Simulation summary

When the (010) facet of GeSiO4 in Pc (14.3-Å-thick slab) is calculated with DFT-PBE, the electron affinity is 5.16 eV.